Computed values

1. CuAu-ordered GaInSb₂, (001) plane strained biaxially by -0.5%: PBE+D3(BJ) (remark: without LO-TO splitting) maximum zone-center phonon frequency (no LO-TO splitting) 203 1/cm
2. GeSiTa₂ (space group Pmmm): MACE-MPA-0 (machine-learned potential) (remark: without LO-TO splitting) maximum zone-center phonon frequency (no LO-TO splitting) 312 1/cm
3. Ta4AlTe4Se4 (space group F-43m): PET-MAD-S 1.6 (machine-learned potential) (remark: without LO-TO splitting) maximum zone-center phonon frequency (no LO-TO splitting) 323 1/cm
4. Ge₂LaPd₂ (space group I4/mmm), at a pressure of 4 GPa: PET-MAD-S 1.6 (machine-learned potential) (remark: without LO-TO splitting) maximum zone-center phonon frequency (no LO-TO splitting) 231 1/cm